DFT results

- Co2 Fe3 Ni2 in Cm, no. 8: PBE density of states at the Fermi level 1.055 states/eV per atom, spin polarisation near the Fermi level -68.04 %, largest spin moment on one atom 2.585 μB
- rutile SnO$_{2}$, +0.75% shear deformation between [100] and [001]: MACE-MPA-0+D3(BJ) (machine-learned potential) energy relative to the unstrained cell 0.191 meV/atom, shear stress 0.659 GPa